Simulation summary

When a (01$\bar{1}$1)-oriented LiY$_{3}$Zn$_{2}$ surface (P$\bar{3}$m1) is calculated with r2SCAN meta-GGA, the workfunction is 3.03 eV.
We ran r2SCAN meta-GGA on a (100)-oriented Sr$_{8}$Pd$_{23}$NbO$_{32}$ surface (Imm2) and found that its workfunction is 3.44 eV.
When a (10$\bar{1}$0)-oriented PdAu$_{6}$ surface (R$\bar{3}$m) is calculated with r2SCAN meta-GGA, the workfunction is 5.13 eV.
We ran r2SCAN meta-GGA on a (012)-oriented Sr$_{2}$PdGe$_{3}$ surface (Fmmm) and found that its workfunction is 3.52 eV.
We ran r2SCAN meta-GGA on a (021)-oriented LaGe$_{2}$ surface (Cmcm) and found that its workfunction is 3.52 eV.
When a (10$\bar{1}$)-oriented ScTi$_{2}$O$_{5}$ surface (C2/c) is calculated with r2SCAN meta-GGA, the workfunction is 4.11 eV.
When the (112) surface of FeSn2 (I4/mcm) is calculated with r2SCAN meta-GGA, the workfunction is 4.22 eV.
When a (10$\bar{1}$1)-oriented PuNi3-type NdIr$_{3}$ surface is calculated with r2SCAN meta-GGA, the workfunction is 3.20 eV.
We ran r2SCAN meta-GGA on a (001)-oriented Ce$_{5}$Si$_{3}$ surface (I4/mcm) and found that its workfunction is 3.21 eV.
When a (210)-oriented LaMgNi$_{2}$ surface (Pnma) (non-spin-polarized) is calculated with r2SCAN meta-GGA, the workfunction is 3.36 eV.
When the (31-1) surface of Mn3Ga4 (C2/m) is calculated with r2SCAN meta-GGA, the workfunction is 4.33 eV.
When a (2$\bar{1}$$\bar{1}$1)-oriented PdAu$_{2}$Te$_{6}$ surface (P$\bar{3}$1m) is calculated with optB86b-vdW, the workfunction is 5.05 eV.
When the (150) surface of Sr2InN (Cmcm) is calculated with r2SCAN meta-GGA, the workfunction is 2.71 eV.
When a (111)-oriented La$_{2}$CoIrO$_{6}$ surface (P2$_{1}$/c) is calculated with r2SCAN meta-GGA, the workfunction is 4.54 eV.
When a (10$\bar{1}$4)-oriented Au$_{2}$Cd$_{3}$ surface (R$\bar{3}$m) is calculated with r2SCAN meta-GGA, the workfunction is 4.09 eV.
When a (103)-oriented Sc$_{5}$Sb$_{4}$Se surface (Immm) is calculated with r2SCAN meta-GGA, the workfunction is 4.04 eV.
When a (100)-oriented ScRh$_{4}$In$_{3}$ surface (I4/mmm) is calculated with DFT-LDA, the workfunction is 4.83 eV.
When a (10$\bar{1}$1)-oriented Mn$_{3}$Pt surface (P6$_{3}$/mmc) is calculated with r2SCAN meta-GGA, the workfunction is 3.95 eV.
When a (102)-oriented Sr$_{2}$FeCrAsO$_{3}$ surface (P4/nmm) is calculated with r2SCAN meta-GGA, the workfunction is 3.03 eV.
When a (11$\bar{1}$)-oriented Pd$_{5}$B$_{2}$ surface (C2/c) is calculated with r2SCAN meta-GGA, the workfunction is 4.84 eV.
We ran r2SCAN meta-GGA on a (0001)-oriented SrLaGa$_{4}$ surface (P6/mmm) and found that its workfunction is 1.91 eV.
We ran r2SCAN meta-GGA on a (21$\bar{3}$0)-oriented Zr$_{5}$Si$_{3}$B surface (P6$_{3}$/mcm) and found that its workfunction is 4.26 eV.
We ran r2SCAN meta-GGA on a (10$\bar{1}$2)-oriented Lu$_{2}$CoAl$_{3}$ surface (P6$_{3}$/mmc) and found that its workfunction is 3.53 eV.
When a (0001)-oriented B35 CoSn surface (non-spin-polarized) is calculated with DFT (PBEsol), the workfunction is 4.56 eV.